interstitial F at the coincidence interface of C54 TiSi2(001) with Si-terminated 3C-SiC(111), one solute atom per 0.59 nm², matched at 3:7 surface cells, rotated by 10.7°, SiC strained by 1.6% and 1%, with a the shortest axis and c the longest / DFT-r2SCAN (remark: this method missed its lab check; an idealized interface, with no sites tried inside the SiC) / solute-induced change in the work of separation per solute atom in the Rice-Wang model, solute on the TiSi2 side after fracture (negative = embrittling) -2.17 eV / change in ideal work of separation per unit area on solute segregation, solute remaining on the TiSi2 surface -0.59 J m-2
water-induced Si–Sn bond scission in aqueous SiH2(OH)-SnH3 (a molecular model of SiGeSn), 3 further explicit waters, in pure water, direct path with no adduct / PBE0-D3(BJ)/SMD//B3LYP-D4 (remark: this method missed its lab check) / G(reactant complex) − G(separated reactants) at 25 °C 10.6 kJ/mol / relative free energy of the first TS at 25 °C (Si–O formation, Si–Sn rupture and H transfer, separated reactants taken as zero) 55.8 kJ/mol / free energy at 25 °C of the bond-cleaved intermediate with a new group on the centre, relative to the isolated reactants 17.4 kJ/mol / ΔG‡(TS2, H transfer) measured from the separated reactants at 25 °C 30.7 kJ/mol / free energy of the product complex with respect to the isolated reactants at 25 °C -56.6 kJ/mol
a-Al2O3 slab with 7.2 surface OH per nm², reaction O-[C2H5]* + MoO2Cl2 → O-MoO2Cl* + [C2H5]Cl at a full inhibitor layer of iodoethane (bound by EtI + H* → C2H5* + HI; 4.5 per nm²), 1.11 nm² cell / r²SCAN+rVV10 (remark: not checked against measurements; one patch of a glass that a learned potential made; the slab has a lower form) / ΔE, separated reactants → adsorbed products -1.03 eV / reaction energy to the fully separated products, referenced to the separated reactants -1.11 eV
c-Si, substitutional technetium dopant, charge 0, spin 1/2, about D2d symmetry, nucleus: Si with 4 Si at 2.36 Å, 5.93 Å from the atom with the most spin, mean of 4 alike / r²SCAN on HSE06 geometries / spin density integrated over the atom's Voronoi cell 0.004 electrons